crystal & symmetry & case & method & result \\
\hline
AgBiClP & - & sheet, -1% in-plane biaxial strain & LDA & E_strained − E_unstrained 1.095 meV per atom; avg. in-plane σ_2D (tension > 0) -0.635 N/m \\
O6Si2Sn & C222 & uniaxially strained by +1% along [010] & PBE & E_strained − E_unstrained 0.258 meV per atom; uniaxial stress (tension positive) 0.497 GPa \\